Calculated properties

When the Si2H6* → 2 SiH3* reaction on silicon-terminated NiSi2(111) carrying a 5.2 nm⁻² CH2CHCH2 precoverage (1.15 nm² surface supercell) is calculated with RPBE//rev-vdW-DF2 (remark: the surface itself rearranges; the layer has a lower arrangement that the search missed; counts from the reactant's rearranged layer; the search may have missed a lower arrangement of the layer; no saddle, and the path may rise further), the energy of the highest point on the proposed reaction path with respect to the isolated adsorbed products is 1.89 eV.